Calculations on Sc₂BiO₄Cl in P4/mmm, No. 123 with PBEsol yield a G_Hill of 25.36 GPa, an E_Hill of 70.43 GPa, a C11 of 164.8 GPa and a C12 of 94.26 GPa.
With PBE, we obtain for a neutral Hf monovacancy in hafnium tin oxide (HfSnO₄) in F4̄3m, No. 216 (simulation box of 24 atoms) a total magnetic moment per cell of 4.001 μ_B.
With PBEsol, we obtain for a neutral Se monovacancy (site 4 of 4) in lead tin selenide (Pb₂SnSe₃) in P2/m, No. 10 (24-atom supercell, elemental reference states) (remark: doubtful) a ΔE_f of 2.2 eV.
Calculations on a (100)-oriented surface of MnP-type nickel germanide (slab thickness = 8.1 Å) with LDA yield an electron work function of 4.9 eV.
Calculations on lanthanum yttrium aluminum oxide (LaYAl₂O₆) in R32, No. 155 with MACE-MPA-0 (machine-learned potential) (remark: doubtful: the cell and its end members may not have kept one structure) yield a LaAlO₃–YAlO₃ mixing energy (R3̄c endmembers as reference) of 8.203 meV per atom.
With r²SCAN+D3(BJ), we obtain for a 2D sheet of BiSb₅Te₉ in Cm, No. 8 (2 monolayers) a mean NN distance of 3.025 Å, a z_max − z_min of the atomic positions of 17.85 Å and an average interlayer distance d of 10.41 Å.
Calculations on a (100)-oriented surface of strontium tin phosphide (SrSnP) in P4/nmm, No. 129 (slab thickness = 8.6 Å) with PBEsol yield an electron work function of 3.4 eV.
With PBE, we obtain for a neutral Si monovacancy in CaF2-type cobalt disilicide (supercell size: 48 atoms, chemical potential limit: Si-rich) a ΔE_f of 2.2 eV.